Simulation summary

Formula & Symmetry & Case & Functional & Remark & Result & lab value \\
\hline
ordered Sn₁.₅Ge₁.₅H & - & sheet & HSE06 & doubtful: this k-mesh is coarse for a metal & vacuum work function 4.23 eV & - \\
MnP-type chromium arsenide(100) slab & - & 8.4 Å thick layer & PBEsol & doubtful: the cells may differ in a second way, such as a distortion that only some of them made, so their differences needn't come from the stated change & N(E) within ~0.2 eV of EF 0.668 states/eV per atom; spin polarization near the Fermi level 42.63 %; maximum local spin moment 2.924 μ_B & - \\
beta-ruthenium tetraphosphide & - & - & PBE & - & calculated minimum direct energy gap 1.267 eV & band gap 0.64 eV (h, triclinic, powder, 400 to 550 K, thermal gap, twice the resistivity activation energy, resistivity vs temperature) \\
Al₂GaIn₃P₆ & P3m1 & Sn dopant on a P site (site 4 of 6), doped with 4.17% tin & vdW-DF-C09 & doubtful: the moment doesn't fit the electron count, so bands are partly filled on this k-mesh & total spin magnetic moment of the cell 0.555 μ_B; maximum local spin moment 0.193 μ_B & - \\
zinc-blende mercury telluride(110) slab & - & 13.8 Å thick layer & r2SCAN & - & ⟨dNN⟩ 2.779 Å; geometric slab thickness excluding atomic radii 12.13 Å; minimum nearest-neighbour distance 2.774 Å & - \\
CIn₂Te(11-20) slab & R3m & 3.9 Å thick layer & PET-OMat-S (machine-learned potential) & - & surface energy per unit area 0.35 J m⁻² & - \\
ordered PbS₀.₄Se₀.₆(110) slab & C2/m & 16.4 Å thick layer & r2SCAN+rVV10 & doubtful: it includes the strain energy of another functional's geometry & surface energy per unit area 0.51 J m⁻² & - \\
Hg2Sb2Se5S & - & sheet & PET-OMat-S (machine-learned potential) & - & enthalpy of mixing from the two-dimensional end members HgSbS₃ and HgSbSe₃ of the same structure type 0.249 meV/atom & - \\
ordered Sn₀.₁₂₅Si₀.₈₇₅ & P-43m & - & PET-OMat-S (machine-learned potential) & - & maximum zone-centre vibrational frequency of the computational cell 474.1 cm^-1; enthalpy of mixing ΔH_mix with respect to pure Fd-3m silicon and Fd-3m tin 78.12 meV/atom & - \\
tetragonal zirconium oxysulfide(100) slab & P4/nmm & 9.0 Å thick layer & rSCAN & - & electron affinity 4.32 eV & - \\
WReS3Se & P3m1 & - & PBE+D3(BJ) & - & N(E) within ~0.4 eV of EF 0.368 states/eV per atom & - \\
AgAsFe & P4/nmm & - & PBE & doubtful & N(E) within ~0.4 eV of EF 0.513 states/eV per atom & - \\